compound	space group	functional	remark	formation energy referenced to the Cmcm phases of K2AuSb and K2AgSb [meV per atom]
monoclinic K4AgAuSb2	C2/m	HSE	doubtful: it includes the strain energy of another functional's geometry	-0.326